First-principles data

OH-terminated amorphous SiO2 (4.1 OH nm⁻²), C atom (in C7H9O2Si; bonded to H and 2 C; one of 5 alike) of the adsorbed product of the step O-SiPh(OMe)2* + H2O → O-SiPh(OH)(OMe)* + MeOH (earlier: SiPh(OMe)3 binds at O-H and loses OMe as MeOH), θ = 0.69 nm⁻²
functional: HSE06 ΔSCF on r²SCAN+rVV10 geometries
remark: not checked against measurements; one small patch, and a learned potential made the glass; the surface is metastable, as it has a lower form; the product may have lower forms
core-level C 1s binding-energy shift (relative to C bonded to H and 2 C in gaseous SiPh(OMe)3, 1.39 and 1.40 Å from its heavy neighbours): -0.29 eV

pristine ruthenium (0001) substrate, C atom (in C14H16Ru; bonded to H, 2 C and Ru; one of 5 alike) of reacted Ru(EtCp)2 (split into C14H16Ru (on Ru) and 2 × H (on Ru)), θ = 0.99 nm⁻²
functional: PBEsol ΔSCF on r²SCAN+rVV10 geometries
remark: not checked against measurements; other products may be lower
core-level C 1s binding-energy shift (relative to C bonded to H, 2 C and Ru in gaseous Ru(EtCp)2, 1.43, 1.43 and 2.18 Å from its heavy neighbours, after adding the adsorbate-free surface's work function): -0.32 eV

hydroxylated α-Al2O3 (0001) facet with bridge-bonded OH at a surface concentration of 15.3/nm², C atom (in CH3Al; bonded to 3 H and Al) of the adsorbed product of the step O-H* + O-AlMe2* → (O)2AlMe* + CH4 (earlier: AlMe3 monomer binds at O-H and loses Me as CH4), θ = 0.73 nm⁻²
functional: PBEsol ΔSCF on r²SCAN+rVV10 geometries
remark: not checked against measurements; the product may have lower forms
core-level C 1s binding-energy shift (relative to C bonded to 3 H and Al in gaseous AlMe3): -1.35 eV

Ir(111) surface with a 1/4 ML (2×2) oxygen overlayer in fcc hollow sites, C atom (in C2H5; bonded to 3 H and C; one of 2 alike) of reacted GaEt3 (split into C2H5Ga (on Ir and O), C2H5 (on O) and C2H5 (on Ir)), θ = 0.98 nm⁻²
functional: PBEsol ΔSCF on r²SCAN+rVV10 geometries
remark: not checked against measurements; other products may be lower
core-level C 1s binding-energy shift (relative to C bonded to 3 H and C in gaseous GaEt3, after adding the adsorbate-free surface's work function): -1.09 eV